Q: What does r2SCAN+rVV10 give for the reaction GeCl4(g) → GeCl3* + Cl* (dissociative adsorption) at the two atoms of one dimer (bare Ge and bare Ge) on H/Ge(001)-(2×1), H-covered everywhere but the reaction site (2.56 nm² cell) (remark: this method missed its lab check on barriers)?
A: The activation barrier (from the adsorbed state) is 0.21 eV, the transition-state energy (relative to the separated reactants) is -0.25 eV, the reverse barrier is 2.28 eV and the overall barrier (largest rise from any state to a later one) is 0.21 eV.

Q: What does r2SCAN+rVV10 give for the etch step (*O)3SiF + HF(g) + H2O(g) → (*O)2SiF2 + *OH + H2O(g) (HF breaking the Si-O back bond, with H2O as the proton's relay; biaxially strained by +4%) on α-cristobalite SiO2(101) with 4.9 single silanols per nm² (1.76 nm² cell) (remark: this method missed its lab check on barriers)?
A: The activation barrier (from the adsorbed state) is 0.95 eV, the transition-state energy (relative to the separated reactants) is -0.48 eV, the reverse barrier (from the adsorbed products) is 0.61 eV and the overall barrier (largest rise from any state to a later one, desorption included) is 1.02 eV.

Q: What does rev-vdW-DF2//r2SCAN+rVV10 give for the etch step (*Si)3SiCl + NH3(g) → (*Si)3Si(NH2) + HCl(g) (NH3 replacing Cl) on slab of Si(111) whose top-layer atoms are each capped with one Cl (1.15 nm² cell) (remark: r2SCAN+rVV10 missed its lab check on barriers)?
A: The activation barrier (from the adsorbed state) is 0.89 eV, the transition-state energy (relative to the separated reactants) is 0.77 eV, the reverse barrier (from the adsorbed products) is 0.63 eV and the overall barrier (largest rise from any state to a later one, desorption included) is 0.89 eV.

Q: What does HSE06-D3(BJ)//r2SCAN+rVV10 give for the reaction O-H* + ZnMe2 → O-ZnMe* + CH4 (first ligand exchange) on hydroxylated monoclinic HfO2(-111), with 2.3 terminal OH and 2.3 bridging OH per nm² (1.31 nm² cell) (remark: r2SCAN+rVV10 missed its lab check on barriers; the reference surface relaxed to a lower form)?
A: The activation barrier (from the adsorbed state) is 1.05 eV, the transition-state energy (relative to the separated reactants) is -0.40 eV, the reverse barrier (from the adsorbed products) is 1.29 eV and the overall barrier (largest rise from any state to a later one, desorption included) is 1.05 eV.

Task: estimate the HSE06-D3(BJ)//r2SCAN+rVV10 result for the reaction Si2H6(g) → SiH3* + SiH3* (dissociative adsorption; SiH3 goes to the Ge atom and SiH3 to the Sn atom) at neighbouring atoms of two dimers in one row (bare Ge and bare Sn) on H/Ge(001)-(2×1), H-covered everywhere but the reaction site (2.56 nm² cell) (remark: r2SCAN+rVV10 missed its lab check on barriers; a lower path may exist).
Answer: activation barrier (from the adsorbed state) 0.63 eV, transition-state energy (relative to the separated reactants) -0.03 eV, reverse barrier 2.18 eV and overall barrier (largest rise from any state to a later one) 0.63 eV

Q: What does HSE06-D3(BJ)//r2SCAN+rVV10 give for the etch step (*N)2(*NH)SiF + Cl(g) → (*N)2SiClF + *NH• (Cl• breaking the Si-N back bond (to *NH), from the Si side) on β-phase Si₃N₄(0001) with surface densities of 6.0 nm⁻² for fluorine and 6.0 nm⁻² for NH (1.50 nm² cell) (remark: this method missed its lab check on barriers; a higher saddle may lie on the way; a lower path may exist; any barrier to the etchant's arrival is left out; semilocal DFT tends to lower or remove radicals' barriers; the gas has taken charge in one state, which semilocal DFT tends to put too low; the saddle covers only a later part of the step; the saddle may be that of another motion)?
A: The activation barrier (from the adsorbed state) is 4.15 eV and the overall barrier (largest rise from any state to a later one) is 4.15 eV.

Task: estimate the ωB97M-V//r2SCAN+rVV10 result for the reaction Ga(CH3)3(g) + H* → Ga(CH3)2* + CH4(g) (exchange with a surface group; the molecule's C atom bonds to the surface group's H atom, and the rest of the molecule stays on the surface) at a surface N atom on H/InN(0001̄) (H on three top atoms in four, 1.30 nm² cell) (remark: not checked against measurements).
Answer: activation barrier (from the adsorbed state) 1.85 eV, transition-state energy (relative to the separated reactants) -0.09 eV and reverse barrier (from the adsorbed products) 0.88 eV